Computed values

Mg6GaSb in Pmm2, Si substituting for Sb, 1 in 4
functional: DFT-PBE
remark: doubtful: it includes the strain energy of another functional's geometry
substitution energy E$_{sub}$: 0.6 eV

tetragonal InAs in I$\bar{4}$m2, cadmium-for-indium substitution, 25% Cd-doped, under -1.5% (001) epitaxial strain
functional: optB88-vdW
computed electronic gap between occupied and empty levels: 0.000 eV